| Formula | Space group | Theory | Phonon-limited resistivity at 300 K [μΩ cm] |
|---|---|---|---|
| PdAg | #187 | DFT-r2SCAN | 3.5 |